{"compound": "rhombohedral SrHfO3", "space_group": "R-3", "system": "temperature: 300 K", "method": "DFT-r2SCAN", "frequency below which heat is carried in 100 nm grains (50%) [cm-1]": 67, "frequency below which heat is carried in 100 nm grains (90%) [cm-1]": 164}
{"compound": "tetragonal MgGa2Te4", "space_group": "P-42m", "method": "r2SCAN+rVV10", "isochoric specific heat at 298 K [J/(g K)]": 0.247}